Simulation summary

Crystal; Symmetry; Functional; Result
K2NiF4-type Ba₂SnO₄; -; DFT-HSE06; calculated direct band gap 4.80 eV
KLiSe; P4/nmm, #129; DFT-HSE06; calculated direct band gap 3.56 eV
Lu₄Hf₃O₁₂; P1̄, #2; DFT-HSE06; calculated direct band gap 6.14 eV
RbBiClF₃; Pbca, #61; DFT-r2SCAN; calculated direct band gap 5.45 eV
PbPtBr₆; C2/c, #15; r²SCAN+rVV10; calculated direct band gap 1.79 eV
β-VO(SO₄); Pnma, #62; r²SCAN+U; calculated direct band gap 1.85 eV
Lu2Pt2O7; Fd-3m; DFT-HSE06; "calculated direct band gap 3.87 eV; calculated fundamental gap including spin–orbit effects 3.29 eV; density ρ 11.10 g/cm^3; energy relative to competing phases -134 meV/atom"
Bi₃TaO₇; C222₁, #20; DFT-HSE06; calculated direct band gap 3.53 eV
Zn₃TeS₂; Cc, #9; DFT-HSE06; calculated direct band gap 2.64 eV
Hf₂TiO₆; Pbcn, #60; DFT-HSE06; "calculated direct band gap 5.15 eV; calculated fundamental gap including spin–orbit effects 5.12 eV"
Ga₂SiTe; P4̄m2, #115; DFT-HSE06; "calculated direct band gap 1.74 eV; calculated fundamental gap including spin–orbit effects 0.66 eV"
Pb₃TiO₅; P4mm, #99; DFT-HSE06; "calculated direct band gap 2.31 eV; calculated fundamental gap including spin–orbit effects 1.83 eV"
Sr₂Zn₃As₂O₂; I4/mmm, #139; DFT-HSE06; calculated direct band gap 1.56 eV
BiSbTe₃; P2/m, #10; DFT-HSE06; calculated direct band gap 0.64 eV
Sc2TeO6; P42/mnm; DFT-HSE06; "calculated direct band gap 4.35 eV; calculated fundamental gap including spin–orbit effects 4.35 eV"
CaCrP₂O₇; P1̄, #2; DFT-HSE06; "calculated direct band gap 4.65 eV; density ρ 3.23 g/cm^3; energy relative to competing phases 1 meV/atom"